First-principles data

[r²SCAN with half a core hole] am-InGaZnO4, O atom (neighbours Ga at 1.83 Å (which has 4 O), Ga at 1.92 Å (4 O), Zn at 2.12 Å (5 O)), defect-free quenched configuration #2, spectral broadening 1 eV, measured ZnO peak used as the energy calibration standard (remark: such values missed their lab check; a learned potential made the glass): O K-edge absorption threshold (taken at a cross-section of 0.25 Mb) = 532.22 eV, intensity-weighted mean energy of the O K-edge absorption (528–548 eV) = 538.72 eV, oxygen K-edge absorption peak energy (1st of 3 peaks) = 535.4 eV, energy of the 2nd of 3 maxima in the oxygen K-edge X-ray absorption spectrum = 539.8 eV, E_peak (O K-edge absorption, peak 3 of 3) = 545.9 eV